With r2SCAN+D3(BJ)+SOC, we obtain for Ag2Al3 (space group P-3m1) a DOS within ~0.2 eV of EF of 0.251 states/eV per atom.